formula & case & method & bond distance of the new Ni-O bond in the product state [Å] \\
\hline
hydroxylated α-cristobalite SiO2(101) with 4.9 single silanols per nm² & reaction Ni(CO)4 → Ni(CO)3* + CO (neutral ligand's displacement), 1.63 nm² cell & r²SCAN+rVV10 & 2.16 \\